{"formula": "Co2FeMnP2", "sg": "Pmn2_1", "xc": "r2SCAN", "remark": "doubtful: it includes the strain energy of another functional's geometry", "mixing enthalpy with respect to Pnma MnCoP and Pnma FeCoP [meV atom⁻¹]": 4.765}